{"formula": "PtAsP", "sg": "P213", "case": "temperature: 600, bands: hse06, doping: 21", "xc": "r2SCAN's bands fitted to HSE06's (with spin-orbit coupling)", "band gap of the bands used, in HSE06 with spin-orbit coupling, negative for an overlap [eV]": 1.10}
{"formula": "HfTeS", "sg": "C2/m", "case": "temperature: 300, bands: hse06, doping: 20", "xc": "r2SCAN's bands fitted to HSE06's (with spin-orbit coupling)", "band gap of the bands used, in HSE06 with spin-orbit coupling, negative for an overlap [eV]": -0.09}
{"formula": "NiSiO4", "sg": "P-3m1", "case": "temperature: 600, bands: hse06, doping: 21", "xc": "r2SCAN's bands fitted to HSE06's (with spin-orbit coupling)", "band gap of the bands used, in HSE06 with spin-orbit coupling, negative for an overlap [eV]": 2.71}
{"formula": "Ba2Sr4Ge3N4", "sg": "Ccce", "case": "temperature: 300, bands: hse06, doping: 20", "xc": "r2SCAN's bands fitted to HSE06's (with spin-orbit coupling)", "band gap of the bands used, in HSE06 with spin-orbit coupling, negative for an overlap [eV]": 0.07}
{"formula": "RbCu3O2", "sg": "P-3m1", "case": "temperature: 600, bands: hse06, doping: 21", "xc": "r2SCAN's bands fitted to HSE06's (with spin-orbit coupling)", "band gap of the bands used, in HSE06 with spin-orbit coupling, negative for an overlap [eV]": 2.71}
{"formula": "Sr4PtAs2", "sg": "I-42d", "case": "temperature: 600, bands: hse06, doping: 19", "xc": "r2SCAN's bands fitted to HSE06's (with spin-orbit coupling)", "band gap of the bands used, in HSE06 with spin-orbit coupling, negative for an overlap [eV]": 1.41}